formula & space group & system & theory & remark & result \\
\hline
L21 Cu2ZrIn & - & geometry optimized at the r²SCAN level & LAK + Boltzmann transport with a constant mean free path & the same calculation in r2SCAN missed its lab check & Hall carrier density at 295 K from the absolute value of the average Hall coefficient 2.85 ×10²² cm⁻³; carrier Hall mobility normalised to a mean free path of 1 nm at 295 K 1.66 cm²/Vs \\
gas-phase reaction MoH2Cp2 + SiH3NHSiH3 → MoH(N(SiH3)2)Cp2 + H2 & - & second reactant: a molecular model of an imide bridge; surface modeled: silicon nitride & ωB97X-D3(BJ) & - & internuclear separation of the reacting Mo–H bond in the first reactant 1.67 angstrom; Mayer's bond order for the reacting molybdenum-hydrogen bond in the first-listed reactant 0.84; q_Hirshfeld(Mo) in the first reactant 0.35 e; d(H–N) of the reacting bond in the second reactant 1.01 angstrom; MBO(H–N) for the reacting bond in the second reactant 0.91 \\
amorphous In-Zn oxide (In:Zn = 2:1) & - & O atom (bonded to 3 In and 1 Zn; to 2 In and 2 Zn without the defect; 2.85 Å from the defect) at an O vacancy holding two H (charge 0; as two H on metals; the missing O was bonded to 2 In and 2 Zn; nearest metals In at 2.1 Å, Zn at 2.2 Å, Zn at 2.3 Å, In at 2.3 Å and Zn at 3.3 Å) & r²SCAN & such values missed their lab check; a learned potential made the glass & nuclear quadrupole coupling constant C_Q of ¹⁷O 3.09 MHz; quadrupolar asymmetry parameter η_Q 0.63 \\
reaction SiH2(OH2)(g) + e⁻ → SiH(OH2)⁺(g) + H⁻(g) + e⁻ & - & - & B2GP-PLYP-D3(BJ)//ωB97X-D3(BJ) & not checked against measurements & reaction threshold energy from thermochemistry at 0 K 9.02 eV \\
amorphous SiO2 with 4.1 OH per nm² & - & reaction [C6H4N3]* + MoCl5 → Cl* + [C6H4N3]MoCl4 at a full inhibitor layer of benzotriazole (bound by benzotriazole + OH* → C6H4N3* + H2O; 2.1 per nm²), less one molecule per cell,, 1.45 nm² cell & rev-vdW-DF2//r2SCAN+rVV10 & not checked against measurements; from a constrained structure, not a true saddle; one patch of a glass that a learned potential made; the reference layer relaxed to a lower form; the slab has a lower form & transition-state energy referenced to the reactants at infinite separation 0.92 eV; activation barrier from the adsorbed state 1.76 eV \\
hydroxylated m-ZrO2(-111) slab carrying 4.5 bridging OH per nm² & - & reaction Mo(CO)6 → MoC6O6* (in which its C bonds to the surface's O), A = 1.33 nm², P = 10 Pa & transition-state theory on ωB97M-V//r2SCAN+rVV10 & r2SCAN+rVV10 missed its lab check on sticking probabilities; the product can fall back, so it assumes a further step that takes 1 s; with estimated vibrations & log10 of the net rate per site in s⁻¹ at 150 °C, ignoring competing reactions -8.8; log10 of the net rate per site in s⁻¹ at 250 °C, ignoring competing reactions -9.7; log10 of the net rate per site in s⁻¹ at 350 °C, ignoring competing reactions -10.3; log10 of the net rate per site in s⁻¹ at 450 °C, ignoring competing reactions -10.8 \\
aqueous [In(SO4)(OH)(H2O)4] & - & octahedral, singlet, ligand bound by 1 sulfuryl O; ligand, in any protonation state: sulfate & B3LYP-D4/C-PCM with no outer waters & - & O–H bond length for the most positively charged H 0.973 angstrom; vibrational ZPE 338.9 kJ mol⁻¹; In coordination number 6 \\
4H-carborundum & - & (F_C + N_C) complex, 4H polytype, charge +1, spin 1/2, on the hexagonal site of C and the quasi-cubic site of C, about C1 symmetry, nucleus: Si with 3 C at 1.87 to 1.99 Å, 3.11 Å from the atom with the most spin & DD-PBE0 on HSE06 geometries & this charge is never the stable one & Voronoi spin population of the atom 0.064 electrons \\
surface reaction SiH3I_ads → SiH2I_ads + H_ads on CoSi(100), Co/Si termination & - & - & r2SCAN+rVV10//rev-vdW-DF2 & the same calculation in rev-vdW-DF2 missed its lab check; it probably has a faster way to split; the slab's lower magnetic state isn't used & barrier height from the adsorbed reactant to the transition state 0.33 eV; TS energy vs. gas-phase reactant -1.94 eV \\
Cu2O(100) with 5.6 bridging OH/nm² (model of native copper oxide) & - & reaction O-H* + MoCl5 → O-MoCl4* + HCl, A = 1.43 nm² per cell & r2SCAN+rVV10 & - & d_TS(H–Cl) of the bond formed in the reaction 1.38 angstrom; d_TS(Mo–O) of the bond formed in the reaction 1.98 angstrom; d_TS(O–H) of the bond cleaved in the reaction 1.51 angstrom; d_TS(Mo–Cl) of the bond cleaved in the reaction 2.78 angstrom; lower limit of the transition-state imaginary frequency 298 cm-1; zero-point vibrational energy (ZPVE) correction to the transition-state energy vs separated reactants -0.14 eV \\
beta-gallium sesquioxide & - & point defect Hf_Ga, octahedrally coordinated Ga site, q = +1 & GGA-PBEsol & - & d(Hf–O) for the 2 closest O atoms 2.01 angstrom; Hf–O bond-stretching force constant (2 nearest O neighbours) 11.5 eV/Å²; d(Hf–O) for the 3rd nearest O atom 2.02 angstrom; Hf–O stretching force constant for the 3rd nearest O atom 10.3 eV/Å²; 4th shortest Hf–O interatomic distance 2.10 angstrom; Hf–O stretching force constant for the 4th nearest O atom 6.1 eV/Å² \\
elementary step cyclo[C(CHCH3)CHCHCHCH]* ⟶ cyclo[C(CHCH2)CHCHCHCH]* + H* on the Ni-terminated (100) facet of δ-Ni2Si in the cell setting b < a < c & - & - & RPBE//rev-vdW-DF2 & not checked against measurements & energy change of the surface reaction, each species adsorbed on its own 0.21 eV \\
hydroxylated α-Al2O3(0001) with 15.3 bridging OH/nm² & - & reaction O-H* + Hf(OMe)4 → O-Hf(OMe)3* + MeOH (first ligand exchange), A = 1.37 nm² per surface cell & RPBE//r2SCAN+rVV10 & r2SCAN+rVV10 missed its lab check on barriers & activation energy from the adsorbed state 0.31 eV; apparent barrier referenced to separated reactants 0.60 eV; reverse activation energy from the adsorbed products 0.63 eV; overall energy barrier including desorption (largest rise from any state to a later one) 0.60 eV \\
diamond cubic elemental silicon & Fd-3m & (Ge_Si + C_i) complex, charge -1, spin 1/2, about Cs symmetry, nucleus: Ge with 4 Si at 2.41 to 2.47 Å, part of the defect, 3.97 Å from the atom with the most spin & HSE & - & Voronoi spin population of the atom 0.003 electrons; site-projected net spin of p character (PAW sphere) -0.001 electrons; integrated d spin density inside the atomic PAW sphere 0.001 electrons \\
gaseous ClF⁺ & - & doublet, cation of: chlorine monofluoride & ωB97X-D3(BJ) & - & internuclear separation R(Cl–F) 1.525 angstrom \\
amorphous In-Ga oxide (In:Ga = 1:2) & - & Ga atom (bonded to 5 O; 3.75 Å from the defect) at interstitial H (charge -1; as H on metal; nearest metals In at 1.9 Å, In at 1.9 Å, Ga at 2.7 Å, Ga at 2.8 Å and Ga at 3.3 Å) & r²SCAN & such values missed their lab check; a learned potential made the glass; usually not the lowest form at this charge & nuclear quadrupole coupling constant C_Q of ⁷¹Ga 22.9 MHz; quadrupolar asymmetry parameter η_Q 0.70 \\
surface reaction CH2CHCH_ads → CHCHCH_ads + H_ads on HfN(100), Hf/N termination & - & - & harmonic transition-state theory on r2SCAN+rVV10//rev-vdW-DF2 & the same calculation in rev-vdW-DF2 missed its lab check on barriers; the program warned about an electronic state & log₁₀ of the forward rate constant k_f (s⁻¹) at 200 °C 4.5; log₁₀ of the forward rate constant k_f (s⁻¹) at 300 °C 5.9; log₁₀ of the forward rate constant k_f (s⁻¹) at 400 °C 7.0; log₁₀(k_−1/s⁻¹), reverse step, per site with θ = 1 for each reacting adsorbate, T = 300 °C 4.9 \\
gas-phase dissociative ionization e⁻ + TeH(OSiMe3) → TeH + OSiMe3⁺ (rearranged) + 2 e⁻ & - & - & r2SCAN-D4//ωB97X-D3(BJ) & not checked against measurements & reaction threshold energy from thermochemistry at 0 K 8.59 eV \\
clean Ru(0001) & - & reaction Ru(EtCp)2 → C14H17Ru* + H* (by C-H scission; Ru(EtCp)2 = bis(ethylcyclopentadienyl)ruthenium) at a full inhibitor layer of 1,3-dimethylimidazol-2-ylidene (bound by IMe → C5H7N2* + ½ H2; 3.8 per nm²), A = 1.57 nm², P = 10 Pa & transition-state theory on rev-vdW-DF2//r2SCAN+rVV10 & not checked against measurements; a higher saddle may lie on the way; assumes that the H is carried off; with estimated vibrations & log10 of the net rate per site in s⁻¹ at 150 °C, ignoring competing reactions -27.4; log10 of the net rate per site in s⁻¹ at 250 °C, ignoring competing reactions -22.5; log10 of the net rate per site in s⁻¹ at 350 °C, ignoring competing reactions -19.1 \\
Mg-substituted polar orthorhombic ZrO2 with Mg on 3.12% of cation sites and 1.56% of the O sites vacant to compensate it & - & (111) thin film under +2% epitaxial strain, equal biaxial, one Zr31MgO63 SQS supercell, single-domain, Cartesian 1 along the longest lattice vector of the polar cell, 3 along +P with fluorite as the zero of polarization & r²SCAN & not checked against measurements & effective d33 of a film clamped by its substrate, along the film normal 0.39 pm/V \\
otherwise H-passivated Ge(001)-2×1 surface & - & reaction Cl* + H* → HCl(g) (recombinative desorption) at the two atoms of one dimer (Ge-Cl and Sn-H), A = 2.56 nm² per surface cell & transition-state theory on rev-vdW-DF2//r2SCAN+rVV10 & r2SCAN+rVV10 missed its lab check on barriers; the products lie above the transition state & base-10 logarithm of the barrier-crossing rate constant in s⁻¹ at 300 °C 2.3; base-10 logarithm of the barrier-crossing rate constant in s⁻¹ at 400 °C 3.9; base-10 logarithm of the barrier-crossing rate constant in s⁻¹ at 500 °C 5.1 \\
the reaction O2* → 2 O* on Al-terminated RuAl(100) precovered with 16.7 O per nm² & - & 1.07 nm² cell & r2SCAN+rVV10//rev-vdW-DF2 & not checked against measurements; the surface itself rearranges; the layer rearranges into a lower form than its reference; it may split as it lands; the layer has a lower arrangement that the search missed & energy change of the surface reaction, each species adsorbed on its own -8.48 eV \\
Si0.5Ge0.5(100)-(2×1), with one H on each dimer atom & - & C atom (in C2H5O; bonded to 3 H and C) of reacted MeCHO (turned into C2H5O (with H from the slab, on Si)), coverage 0.82 per nm² & HSE06 ΔSCF on r2SCAN+rVV10 geometries & one random arrangement of the alloy; other products may be lower & BE(C 1s) relative to E_vac of the surface prior to adsorption (single-line experimental calibration) 289.63 eV \\
a single Ru adatom on bare β-Mo2N(001) & - & unreacted with the surface & GGA-PBEsol & the same calculation in r2SCAN+rVV10 missed its lab check; rests on an intact structure that is metastable against reacting with the surface & adsorption energy relative to the isolated gas-phase atom (positive = exothermic) 6.06 eV \\